Compound & Space group & Theory & Volume [Å³/atom] \\
\hline
Al$_2$CoTi & Fm$\bar{3}$m & PBE & 13.9 \\
Zn$_2$HgPAs & P4mm & LDA & 20.1 \\